Calculated properties

[HSE06 + Boltzmann transport with a constant relaxation time] BaCu₂Ga in R3̄m, r2SCAN-optimized geometry (remark: the same calculation in r2SCAN missed its lab check on Hall coefficients for a constant mean free path; so anisotropic that a polycrystal's value can lie far from the mean): initial slope dρ_H/dB of the ordinary Hall resistivity for B ∥ a at 295 K (negative if electron-like) = 0.893 ×10⁻¹⁰ m³/C, low-field ordinary Hall coefficient RH at 295 K for B ∥ c = 2.34 ×10⁻¹⁰ m³/C, ordinary ⟨RH⟩ (295 K, B → 0, orientation average) = 1.38 ×10⁻¹⁰ m³/C
[PBEsol ΔSCF on r2SCAN+rVV10 geometries] a-SiO₂ functionalized with OH at 4.1 groups/nm², Cl atom (in a molecule with no bond to the surface; bonded to 3 F) of intact adsorbed ClF3, surface concentration Γ = 0.69 nm⁻² (remark: not checked against measurements; one small patch, and a learned potential made the glass; the surface is metastable, as it has a lower form; less sure, as electrons probably drifted into a level that the hole pulls down; a charge-transfer final state, so the main line may lie higher): Cl 2p3/2 chemical shift referenced to the chlorine atom bonded to 3 F in the free ClF₃ molecule = -1.70 eV
[RPBE//r2SCAN+rVV10] bare Cu(111), tricarbonyl(cycloheptatriene)molybdenum adsorbed, 0.88 nm² cell (remark: not checked against measurements; the adsorbed molecule has a nearly broken bond): molecular adsorption energy (negative if bound) = 1.46 eV
[PBE0-D3(BJ)] gaseous [AlH2(SH)]2: molecular dipole = 1.84 D, HOMO level = -8.32 eV, theoretical HOMO–LUMO gap = 7.38 eV, zero point energy = 128.9 kJ/mol, S°(298 K) = 354 J/(mol K), calculated harmonic wavenumber of the strongest IR absorption band = 708 cm⁻¹
[LAK on r2SCAN geometries] GaAs:S (F-43m, [S] = 1.4×10²¹ cm⁻³, 6.25% of the As sublattice), neutral dopants on a regular lattice, r2SCAN cell of the dopant-free crystal, SOC off (remark: not checked against measurements): Fermi energy referenced to the CBM (RBA, dopant-free host, same electron density) = 0.701 eV, density of states at EF with the host bands unperturbed and EF shifted to give the same electron concentration = 8.1e+21 per eV per cm³
[HSE06 + Boltzmann transport with a constant mean free path] Hf₅NiSb₃ in P6₃/mcm, r2SCAN-optimized geometry (remark: not checked against measurements): transverse ordinary magnetoresistance Δρ/ρ0 (three-axis mean, B × mean free path = 100 T·nm) = 3.9 %, transverse ordinary magnetoresistance Δρ/ρ0 (three-axis mean, B × mean free path = 1000 T·nm) = 100 %, three-axis-averaged longitudinal orbital magnetoresistance at Bλ = 100 T·nm = 1.8 %, three-axis-averaged longitudinal orbital magnetoresistance at Bλ = 1000 T·nm = 24 %
[HSE06 on r2SCAN geometries] N-substituted 3C-SiC (F-43m) at a doping level of 3.0×10²¹ atoms/cm³ (6.25% of Si lattice positions), neutral impurities periodically arranged on sites of 3m symmetry, undoped crystal's r2SCAN cell dimensions, no spin-orbit interaction (remark: not checked against measurements): spin magnetic moment per dopant atom = 1 μB, local magnetic moment of N = 0.20 μB, magnetic moment on the neighbours of N = 0.30 μB
[ωB97M-V//PBE0-D3(BJ)] gas-phase reaction TiF4(CO) → TiF4 + CO (remark: not checked against measurements): bond dissociation energy at 298 K (as an enthalpy) = 11.0 kJ/mol, Gibbs free energy of reaction at 298 K and 1 bar = -24 kJ/mol, Gibbs free energy of reaction at 500 K and 1 bar = -49 kJ/mol, Gibbs free energy of reaction at 700 K and 1 bar = -75 kJ/mol
[r²SCAN] amorphous In-Ga-Zn oxide (In:Ga:Zn = 3:1:1), O atom (bonded to 3 Ga; 2.85 Å from the defect) at an O vacancy holding one H (charge +1; as H on metal; the missing O was bonded to 2 In and 2 Zn; nearest metals Zn at 1.8 Å, In at 2.2 Å, Zn at 2.6 Å, In at 3.1 Å and Ga at 3.1 Å) (remark: such values missed their lab check; a learned potential made the glass): ¹⁷O C_Q = 6.05 MHz, quadrupolar asymmetry = 0.13
[r²SCAN] SiO₂ on Si(001), model 3, Si dangling bond (backed by three Si, a centre of the Pb family) with added F near the interface, depth in Si = 0.9 Å, relative to interface 1 (remark: one site in one model; the site was built around H, so may be tight; a lower structure may be missing; not checked against measurements): energy released on binding a free F atom, with the defect in charge state 0 both before and after = 5.75 eV, E_bind (isolated F atom reference, EF = E_VBM(Si), > 0 if bound) = 5.75 eV, binding energy relative to an isolated F atom with the Fermi level at Si midgap (positive = bound) = 5.75 eV, binding energy relative to an isolated F atom with the Fermi level at the Si conduction band minimum (positive = bound) = 5.58 eV
[r2SCAN-D4//ωB97X-D3(BJ)] CO₂⁻ formation through loss of neutral CH₃ in DEA to gaseous OAc, parent molecule: the neutral radical of the acetato ligand (remark: not checked against measurements): thermochemical reaction threshold ΔE(0 K) = -0.06 eV
[LAK on r2SCAN geometries] amorphous multicomponent oxide with In, Ga and Zn cations in a mole ratio of 1:2:1, O atom (bonded to 1 In and 2 Ga; 2.78 Å from the defect) at interstitial H (charge -1; as H on metal; nearest metals Ga at 1.6 Å, Ga at 2.4 Å, Ga at 2.7 Å, Ga at 2.8 Å and Zn at 3.4 Å) (remark: such values missed their lab check; a learned potential made the glass; usually not the lowest form at this charge): ¹⁷O C_Q = 5.53 MHz
[r2SCAN+rVV10//rev-vdW-DF2] CH₃NH(ads) → CH₃(ads) + NH(ads) on δ-Ni₂Si(100) with Ni termination, axes b < a < c (remark: the same calculation in rev-vdW-DF2 missed its lab check): Ea from the adsorbed reactant = 1.70 eV
[r2SCAN on PBEsol geometries] TiN in Fm3̄m, Cl randomly substituted for N, N-site fraction 24%, overall site fraction 12.0/100: density of states at the Fermi level = 0.48 states/(eV atom)
[scalar-relativistic ωB97M-V] two-atom system of uncharged C and Tl in free space, lowest state found, referenced to the free atoms (remark: not checked against measurements; lacks spin-orbit coupling, which matters here): potential energy of interaction with the atoms 1.4 Å apart = 8.101 eV, potential energy of interaction with the atoms 1.5 Å apart = 4.410 eV, potential energy of interaction with the atoms 1.6 Å apart = 2.073 eV, potential energy of interaction with the atoms 1.8 Å apart = -0.893 eV, potential energy of interaction with the atoms 2 Å apart = -2.185 eV
[transition-state theory on r2SCAN+rVV10] amorphous HfO₂ with 6.7 OH per 100 Å² of surface, reaction O-H* + Hf(NEtMe)4 → O-Hf(NEtMe)3* + HNEtMe (Hf(NEtMe)4 = tetrakis(ethylmethylamido)hafnium) at a full inhibitor layer of (dimethylamino)trimethylsilane (bound by SiMe3(NMe2) + H* → SiC3H9* + C2H7N; 2.5 per nm²), less one molecule per cell,, in-plane cell area 1.19 nm², pressure of the gas 10 Pa (remark: not checked against measurements; one patch of a glass that a learned potential made; the top may be a constrained point on the way into the layer; with estimated vibrations): common logarithm of the rate coefficient for the reverse process (per second) at 250 °C = 3.5, lg of the reactive collision probability at the surface at 250 °C = -6.5
[ωB97M-V//ωB97X-D3(BJ)] gaseous RhF5⁻, doublet, anion of: rhodium pentafluoride: change in electronic energy from doublet to quartet = 0.54 eV
[G0W0@r2SCAN + r2SCAN+rVV10 relaxation energies] alpha-GeSe in Pnma, interstitial Zn (remark: a lower state may be missing; not converged with the cell's size; not checked against measurements): charge-state transition level (+2/0) referenced to the VBM = 0.76 eV
[r2SCAN+rVV10] Si(OEt)4 adsorbed on amorphous InGaZnO4 with 6.9 OH per nm², not dissociated, surface concentration 0.86E14 cm-2 (remark: partly dissociated, with a bond stretched by over 18%; one small patch, and a learned potential made the glass; the surface is metastable, as it has a lower form; a bond of the surface opens): deformation energy of the substrate = 1.99 eV, deformation energy of the adsorbate = 3.88 eV, interaction term of the adsorption energy, with adsorbate and surface in their deformed geometries = -7.57 eV, nonlocal dispersion contribution to the adsorption energy = -0.81 eV
[HSE06] monoclinic ZrO2 in P21/c, Cl migration by the vacancy mechanism, path: the lowest for long-range travel within one plane, on O's site, paired with a vacancy of O, charge +3 (remark: not checked against measurements): migration barrier = 1.94 eV
[r²SCAN] Mn replacing Ti at the (011) twin boundary in C54-phase TiSi₂, most stable site, one solute atom per 1.13 nm², with a the shortest axis and c the longest: shortest Mn–Si interatomic distance involving the solute = 2.43 angstrom, shortest Mn–Ti interatomic distance involving the solute = 3.17 angstrom, Bader charge of the Mn solute = 0.34 e, atomic magnetic moment of the Mn solute, Hirshfeld partitioning = 2.26 μB, Voronoi atomic volume of segregated Mn = 13.6 Å3
[r2SCAN-D4//ωB97X-D3(BJ)] gas-phase ion-pair formation e⁻ + B(vinyl)3 → B(vinyl)2⁺ + C2H3⁻ + e⁻ (remark: not checked against measurements): thermochemical reaction threshold ΔE(0 K) = 10.17 eV
[RPBE] clean NiSi(010) with adsorbed Cl₂, face indexed in Pnma with b the shortest axis, coverage 0.89 per nm², reacted: split into 2 × Cl (on Si), 1 Cl-Cl bond opened (remark: the thin slab distorts; the surface is metastable, as it has a lower form): shortest bond length between an Cl atom of the adsorbate and an Si atom of the surface = 2.12 angstrom
[ωB97X-D3(BJ)] gaseous Ti(OMe)4(OH2)⁺, doublet, cation of: aquatetramethoxotitanium: zero-point energy EZP = 5.178 eV